Compound	Space group	Functional	Remark	Spin polarization around the Fermi energy [%]	Largest on-site spin moment [μB]
hexagonal VFeSb	P63/mmc, #194	HSE06	doubtful	-24.94	2.489